Q: What does HLE17 give for YCrF₆ [R3̄, #148]?
A: The largest on-site spin moment is 2.933 μB.

Q: What does r2SCAN give for Mg3HgTe4 [P-43m] (at 4 GPa)?
A: The wavenumber of the lowest-lying optical phonon at the Brillouin zone centre (negative if imaginary) is 18.38 cm-1.

Q: What does PET-MAD-S 1.6 (machine-learned potential) give for Be₂Ta [P6/mmm, #191]?
A: The formation energy is -0.26 eV per atom.

Task: estimate the EAM (force field) result for Co₂Cu₂Al [I4/mmm, #139].
Answer: bulk elastic modulus 94 GPa